Formula; Symmetry; Theory; Result
Ba3CrHf2O9; C2/m; r²SCAN+U; "Hf a-axis RMS displacement at 298 K 0.052 Å; rms displacement of Hf along the b axis at 298 K 0.054 Å; root-mean-square displacement of hafnium along the c axis at 298 K 0.052 Å; O a-axis RMS displacement at 298 K 0.079 Å; rms displacement of O along the b axis at 298 K 0.080 Å; root-mean-square displacement of oxygen along the c axis at 298 K 0.079 Å"
NaAl(AsO4)F; C2/c; DFT-r2SCAN; "F a-axis RMS displacement at 298 K 0.095 Å; rms displacement of F along the b axis at 298 K 0.077 Å; root-mean-square displacement of fluorine along the c axis at 298 K 0.065 Å"
LaAg3(CN)6·3H2O; P63/mcm; r²SCAN+rVV10; "root-mean-square displacement of silver along the c axis at 298 K 0.128 Å; rms thermal displacement of Ag atoms normal to the c axis at 298 K 0.183 Å; root-mean-square displacement of lanthanum along the c axis at 298 K 0.080 Å; rms thermal displacement of La atoms normal to the c axis at 298 K 0.110 Å; root-mean-square displacement of carbon along the c axis at 298 K 0.119 Å; rms thermal displacement of C atoms normal to the c axis at 298 K 0.163 Å"
RuSbAs; Pmn21; DFT-r2SCAN; "Ru a-axis RMS displacement at 298 K 0.055 Å; rms displacement of Ru along the b axis at 298 K 0.055 Å; root-mean-square displacement of ruthenium along the c axis at 298 K 0.054 Å; Sb a-axis RMS displacement at 298 K 0.064 Å; rms displacement of Sb along the b axis at 298 K 0.060 Å; root-mean-square displacement of antimony along the c axis at 298 K 0.062 Å"
ordered Mg0.2Cd0.8O; I4/m; DFT-r2SCAN; "root-mean-square displacement of magnesium along the c axis at 298 K 0.117 Å; rms thermal displacement of Mg atoms normal to the c axis at 298 K 0.078 Å; root-mean-square displacement of cadmium along the c axis at 298 K 0.074 Å; rms thermal displacement of Cd atoms normal to the c axis at 298 K 0.077 Å; root-mean-square displacement of oxygen along the c axis at 298 K 0.093 Å; rms thermal displacement of O atoms normal to the c axis at 298 K 0.085 Å"
Rb2SrP2O6; C2/m; DFT-r2SCAN; "P a-axis RMS displacement at 298 K 0.083 Å; rms displacement of P along the b axis at 298 K 0.084 Å; root-mean-square displacement of phosphorus along the c axis at 298 K 0.080 Å; O a-axis RMS displacement at 298 K 0.118 Å; rms displacement of O along the b axis at 298 K 0.119 Å; root-mean-square displacement of oxygen along the c axis at 298 K 0.128 Å"
Cd2ZrF8·6H2O; C2/c; r²SCAN+rVV10; "O a-axis RMS displacement at 298 K 0.138 Å; rms displacement of O along the b axis at 298 K 0.131 Å; root-mean-square displacement of oxygen along the c axis at 298 K 0.124 Å; H a-axis RMS displacement at 298 K 0.179 Å; rms displacement of H along the b axis at 298 K 0.178 Å; root-mean-square displacement of hydrogen along the c axis at 298 K 0.168 Å"
Na3SnSi3O9F; C2/m; DFT-r2SCAN; "Si a-axis RMS displacement at 298 K 0.072 Å; rms displacement of Si along the b axis at 298 K 0.077 Å; root-mean-square displacement of silicon along the c axis at 298 K 0.079 Å; O a-axis RMS displacement at 298 K 0.101 Å; rms displacement of O along the b axis at 298 K 0.105 Å; root-mean-square displacement of oxygen along the c axis at 298 K 0.103 Å"
Mg2FeNbO6; R3; r²SCAN+U; "root-mean-square displacement of magnesium along the c axis at 298 K 0.076 Å; rms thermal displacement of Mg atoms normal to the c axis at 298 K 0.071 Å; root-mean-square displacement of iron along the c axis at 298 K 0.067 Å; rms thermal displacement of Fe atoms normal to the c axis at 298 K 0.063 Å; root-mean-square displacement of niobium along the c axis at 298 K 0.057 Å; rms thermal displacement of Nb atoms normal to the c axis at 298 K 0.058 Å"
SrPuO4; C2/m; DFT-r2SCAN; "O a-axis RMS displacement at 298 K 0.082 Å; rms displacement of O along the b axis at 298 K 0.091 Å; root-mean-square displacement of oxygen along the c axis at 298 K 0.079 Å"
LaY3Sc4O12; Pm; DFT-r2SCAN; "La a-axis RMS displacement at 298 K 0.071 Å; rms displacement of La along the b axis at 298 K 0.070 Å; root-mean-square displacement of lanthanum along the c axis at 298 K 0.068 Å; Y a-axis RMS displacement at 298 K 0.072 Å; rms displacement of Y along the b axis at 298 K 0.084 Å; root-mean-square displacement of yttrium along the c axis at 298 K 0.065 Å"
Ba2SrBi2; P-3m1; r²SCAN+rVV10; "root-mean-square displacement of barium along the c axis at 298 K 0.144 Å; rms thermal displacement of Ba atoms normal to the c axis at 298 K 0.132 Å; root-mean-square displacement of strontium along the c axis at 298 K 0.154 Å; rms thermal displacement of Sr atoms normal to the c axis at 298 K 0.154 Å; root-mean-square displacement of bismuth along the c axis at 298 K 0.126 Å; rms thermal displacement of Bi atoms normal to the c axis at 298 K 0.127 Å"
Ca3LaRhO6; R-3c; DFT-r2SCAN; "root-mean-square displacement of calcium along the c axis at 298 K 0.089 Å; rms thermal displacement of Ca atoms normal to the c axis at 298 K 0.092 Å; root-mean-square displacement of lanthanum along the c axis at 298 K 0.061 Å; rms thermal displacement of La atoms normal to the c axis at 298 K 0.096 Å; root-mean-square displacement of rhodium along the c axis at 298 K 0.057 Å; rms thermal displacement of Rh atoms normal to the c axis at 298 K 0.066 Å"
CrV3Se6; P-1; DFT-r2SCAN; "Se a-axis RMS displacement at 298 K 0.084 Å; rms displacement of Se along the b axis at 298 K 0.087 Å; root-mean-square displacement of selenium along the c axis at 298 K 0.093 Å"
In2GaAs3; I-4m2; r²SCAN+rVV10; "root-mean-square displacement of indium along the c axis at 298 K 0.106 Å; rms thermal displacement of In atoms normal to the c axis at 298 K 0.107 Å; root-mean-square displacement of gallium along the c axis at 298 K 0.102 Å; rms thermal displacement of Ga atoms normal to the c axis at 298 K 0.099 Å; root-mean-square displacement of arsenic along the c axis at 298 K 0.096 Å; rms thermal displacement of As atoms normal to the c axis at 298 K 0.096 Å"
ordered Ca3BiAs0.5P0.5; P21/c; r²SCAN+rVV10; "As a-axis RMS displacement at 298 K 0.103 Å; rms displacement of As along the b axis at 298 K 0.096 Å; root-mean-square displacement of arsenic along the c axis at 298 K 0.106 Å; P a-axis RMS displacement at 298 K 0.102 Å; rms displacement of P along the b axis at 298 K 0.096 Å; root-mean-square displacement of phosphorus along the c axis at 298 K 0.099 Å"
Bi2O2(SeO4); Ccce; DFT-r2SCAN; "Bi a-axis RMS displacement at 298 K 0.093 Å; rms displacement of Bi along the b axis at 298 K 0.082 Å; root-mean-square displacement of bismuth along the c axis at 298 K 0.093 Å; Se a-axis RMS displacement at 298 K 0.085 Å; rms displacement of Se along the b axis at 298 K 0.065 Å; root-mean-square displacement of selenium along the c axis at 298 K 0.083 Å"
NiCr5S8; P2/m; DFT-r2SCAN; "Ni a-axis RMS displacement at 298 K 0.100 Å; rms displacement of Ni along the b axis at 298 K 0.094 Å; root-mean-square displacement of nickel along the c axis at 298 K 0.084 Å; Cr a-axis RMS displacement at 298 K 0.073 Å; rms displacement of Cr along the b axis at 298 K 0.073 Å; root-mean-square displacement of chromium along the c axis at 298 K 0.074 Å"
Mn3Al9Si; P63/mmc; DFT-r2SCAN; "root-mean-square displacement of manganese along the c axis at 298 K 0.059 Å; rms thermal displacement of Mn atoms normal to the c axis at 298 K 0.061 Å; root-mean-square displacement of aluminum along the c axis at 298 K 0.082 Å; rms thermal displacement of Al atoms normal to the c axis at 298 K 0.076 Å; root-mean-square displacement of silicon along the c axis at 298 K 0.060 Å; rms thermal displacement of Si atoms normal to the c axis at 298 K 0.072 Å"
ordered Mg0.25Zn0.75O; Pmn21; DFT-r2SCAN; "O a-axis RMS displacement at 298 K 0.082 Å; rms displacement of O along the b axis at 298 K 0.082 Å; root-mean-square displacement of oxygen along the c axis at 298 K 0.087 Å"
Rb4Fe2O5; C2/c; r²SCAN+U; "O a-axis RMS displacement at 298 K 0.146 Å; rms displacement of O along the b axis at 298 K 0.137 Å; root-mean-square displacement of oxygen along the c axis at 298 K 0.144 Å"
LiSrAs; Pnma; DFT-r2SCAN; "Li a-axis RMS displacement at 298 K 0.157 Å; rms displacement of Li along the b axis at 298 K 0.121 Å; root-mean-square displacement of lithium along the c axis at 298 K 0.131 Å; Sr a-axis RMS displacement at 298 K 0.097 Å; rms displacement of Sr along the b axis at 298 K 0.100 Å; root-mean-square displacement of strontium along the c axis at 298 K 0.113 Å"
Mg3CrN4; Pmn21; DFT-r2SCAN; "Mg a-axis RMS displacement at 298 K 0.076 Å; rms displacement of Mg along the b axis at 298 K 0.076 Å; root-mean-square displacement of magnesium along the c axis at 298 K 0.088 Å; Cr a-axis RMS displacement at 298 K 0.057 Å; rms displacement of Cr along the b axis at 298 K 0.056 Å; root-mean-square displacement of chromium along the c axis at 298 K 0.061 Å"
CaAl2SiN4; Pmn21; DFT-r2SCAN; "Si a-axis RMS displacement at 298 K 0.053 Å; rms displacement of Si along the b axis at 298 K 0.056 Å; root-mean-square displacement of silicon along the c axis at 298 K 0.053 Å; N a-axis RMS displacement at 298 K 0.063 Å; rms displacement of N along the b axis at 298 K 0.067 Å; root-mean-square displacement of nitrogen along the c axis at 298 K 0.064 Å"